* rocksalt strontium sulfide, Li at an interstitial site, optimal growth conditions for forming the defect: r2SCAN+rVV10 with HSE06 band edges defect formation energy at mid-gap -0.38 eV